First-principles data

MnCoSi2 [P4/mmm] by GGA-PBEsol → density of electronic states g(E) within roughly 0.4 eV on either side of the Fermi level 0.378 states/eV per atom
Sc5C [R-3m] by HSE06 hybrid DFT → density of electronic states g(E) within roughly 0.2 eV on either side of the Fermi level 1.015 states/eV per atom
CsRbAg2ZrTe4 [P2], substitutional phosphorus on the tellurium site (site 1 of 2), 1-in-16 replacement by r²SCAN+rVV10 → calculated largest spacing between adjacent energy levels near the Fermi level 1.285 eV, calculated E_gap (HOMO-LUMO) 0.286 eV
TiTe [P4/nmm], freestanding sheet, 1 layer thick by r²SCAN+D3(BJ) → mean nearest-neighbour (NN) spacing 2.819 Å, vertical height h between the lowest and highest atoms 4.120 Å, a-axis lattice constant 3.551 Å
AgBGeO4 [I-4] by HSE06 hybrid DFT → calculated minimum direct band gap 4.205 eV
Ga4GeSb2Te [I-42m], substitutional indium on the gallium site, 1-in-16 replacement by r²SCAN+SOC (remark: doubtful: it includes the strain energy of another functional's geometry) → energy of substitution 0.1 eV
CaSc4Pd5 [P4/mmm], (110) facet, 7.0 Å slab by r2SCAN meta-GGA → surface energy σ 1.2 J/m^2
In2Al2Te5S [Cm] by r²SCAN+D3(BJ)-ATM → enthalpy of formation -0.5 eV per atom